Computed values

Calculations on InSiTe3 [P-31m] with r2SCAN+rVV10 yield a calculated least direct gap of 0.92 eV. With rev-vdW-DF2, we obtain for rhombohedral BiAlO3 a net magnetic moment of 0.00 μB per atom. Calculations on an Y2AgZn16(0001) slab [R3m] with RPBE (remark: relaxed again to a volume 8% larger than its try's) yield an adsorption energy of O by RPBE of -0.99 eV. As measured, CaIn2S4 (Fd-3m) has an optical gap of 2.03 eV (powder, direct, hydrothermal microspheres, UV-Vis DRS Tauc plot) and a band gap of 1.98 eV. With HSE06, we obtain for CaIn2S4 [Imma] a calculated least direct gap of 1.38 eV and a calculated band gap with spin-orbit coupling of 1.38 eV.